Simulation summary

## SiO2 in P6222, at 6 GPa
non-SCC DFTB (tight binding) results
enthalpy difference with respect to the I4/mmm structure: -150.8 meV per atom